When TaCs3O8 [I-42m] is calculated with GGA-PBEsol, the elastic tensor component C33 is 41.55 GPa, the elastic tensor component C44 is 8.36 GPa, the ν_VRH is 0.327, the longitudinal sound velocity v_l (polycrystalline) is 2.956 km/s, the polycrystalline shear wave velocity is 1.500 km/s and the Debye temperature (elastic) is 189.0 K.
When KHCl2 [R-3m] is calculated with DFT-LDA, the elastic tensor component C33 is 29.99 GPa, the elastic tensor component C44 is 0.95 GPa, the ν_VRH is 0.454, the longitudinal sound velocity v_l (polycrystalline) is 3.339 km/s, the polycrystalline shear wave velocity is 0.973 km/s and the Debye temperature (elastic) is 108.9 K.
We ran GGA-PBEsol on PtNbGe [P63mc] and found that its elastic tensor component C33 is 199.9 GPa, its elastic tensor component C44 is 60.81 GPa, its orientationally averaged unscreened plasma frequency is 3.256 eV, its ω_p (basal plane) is 3.243 eV, its ħω_p,c is 3.284 eV and its direction-averaged resistivity scaling figure of merit (ρ_0λ) is 13.88 10⁻¹⁶ Ω m².
When YScCu2O2Te2 [P4mm] is calculated with GGA-PBEsol, the elastic tensor component C33 is 120.5 GPa, the elastic tensor component C44 is 15.85 GPa, the ν_VRH is 0.340, the longitudinal sound velocity v_l (polycrystalline) is 4.395 km/s, the polycrystalline shear wave velocity is 2.163 km/s and the Debye temperature (elastic) is 280.3 K.
When chalcopyrite GaLiSe2 is calculated with N12, the elastic tensor component C33 is 54.97 GPa, the elastic tensor component C44 is 28.67 GPa, the largest normal-mode wavenumber at the simulation cell's Brillouin-zone center is 332.8 cm⁻¹, the ν_VRH is 0.292, the longitudinal sound velocity v_l (polycrystalline) is 3.900 km/s and the polycrystalline shear wave velocity is 2.114 km/s.
We ran GGA-PBEsol on AuSr2N [R-3m] and found that its elastic tensor component C33 is 90.10 GPa, its elastic tensor component C44 is 29.08 GPa, its ν_VRH is 0.278, its longitudinal sound velocity v_l (polycrystalline) is 3.460 km/s, its polycrystalline shear wave velocity is 1.917 km/s and its Debye temperature (elastic) is 222.6 K.
When AuGa4AlSb6 [P3m1] is calculated with GGA-PBEsol, the elastic tensor component C33 is 89.50 GPa, the elastic tensor component C44 is 14.51 GPa, the ν_VRH is 0.349, the longitudinal sound velocity v_l (polycrystalline) is 3.627 km/s, the polycrystalline shear wave velocity is 1.746 km/s and the Debye temperature (elastic) is 191.1 K.
We ran GGA-PBEsol on In2SrP2 [R-3m] and found that its elastic tensor component C33 is 103.3 GPa, its elastic tensor component C44 is 33.02 GPa, its ν_VRH is 0.240, its longitudinal sound velocity v_l (polycrystalline) is 4.594 km/s, its polycrystalline shear wave velocity is 2.686 km/s and its Debye temperature (elastic) is 300.4 K.
We ran rVV10 on TiPtSe3Te [P3m1] and found that its elastic tensor component C33 is 46.73 GPa, its elastic tensor component C44 is 15.94 GPa and its ν_VRH is 0.281.
When Ru6MoTi [P4/mmm] is calculated with GGA-PBEsol, the elastic tensor component C33 is 416.5 GPa, the elastic tensor component C44 is 179.7 GPa, the ν_VRH is 0.296, the longitudinal sound velocity v_l (polycrystalline) is 6.551 km/s, the polycrystalline shear wave velocity is 3.528 km/s and the Debye temperature (elastic) is 488.7 K.
We ran GGA-PBEsol on Mo5Zr [P4/mmm] and found that its elastic tensor component C33 is 372.9 GPa, its elastic tensor component C44 is 82.20 GPa, its ν_VRH is 0.312, its longitudinal sound velocity v_l (polycrystalline) is 6.096 km/s, its polycrystalline shear wave velocity is 3.186 km/s and its Debye temperature (elastic) is 419.6 K.
When In3Ru2Ta3 [P-62m] is calculated with GGA-PBEsol, the elastic tensor component C33 is 315.8 GPa, the elastic tensor component C44 is 86.20 GPa, the ν_VRH is 0.306, the longitudinal sound velocity v_l (polycrystalline) is 4.745 km/s, the polycrystalline shear wave velocity is 2.507 km/s and the Debye temperature (elastic) is 319.4 K.
When Al3MgSr [I-4m2] is calculated with GGA-PBEsol, the elastic tensor component C33 is 113.7 GPa, the elastic tensor component C44 is 46.53 GPa, the ν_VRH is 0.200, the longitudinal sound velocity v_l (polycrystalline) is 6.060 km/s, the polycrystalline shear wave velocity is 3.710 km/s and the Debye temperature (elastic) is 428.4 K.
We ran GGA-PBEsol on Na2RbSbO4 [I-42m] and found that its elastic tensor component C33 is 38.92 GPa, its elastic tensor component C44 is 17.78 GPa, its ν_VRH is 0.295, its longitudinal sound velocity v_l (polycrystalline) is 4.045 km/s, its polycrystalline shear wave velocity is 2.179 km/s and its Debye temperature (elastic) is 281.5 K.
We ran PBEsol+U on Na6S2Se [I4/mmm] and found that its elastic tensor component C33 is 52.25 GPa, its elastic tensor component C44 is 16.76 GPa, its ν_VRH is 0.244, its longitudinal sound velocity v_l (polycrystalline) is 4.844 km/s, its polycrystalline shear wave velocity is 2.820 km/s and its Debye temperature (elastic) is 323.5 K.
We ran GGA-PBEsol on HfSc4Mg3 [P4/mmm] and found that its elastic tensor component C33 is 70.53 GPa, its elastic tensor component C44 is 55.23 GPa, its ν_VRH is 0.259, its longitudinal sound velocity v_l (polycrystalline) is 5.007 km/s, its polycrystalline shear wave velocity is 2.857 km/s and its Debye temperature (elastic) is 334.0 K.